Simulation summary

| Formula | Space group | System | Theory | Calculated bandgap energy [eV] |
|---|---|---|---|---|
| tetragonal RuNbO4 | I-4m2, tetragonal | - | DFT-HSE06 | 0.0 |
| HgGeI4 | - | nanosheet | DFT-HSE06 | 1.7 |